First-principles data

* B1 calcium sulphide, (001)-plane biaxial strain: -0.75%: GW (G0W0@PBE) theoretical smallest valence-to-conduction band gap at the same k-point 4.908 eV [experiment: unstrained CaS (Fm-3m): smallest direct gap = 5.3 eV]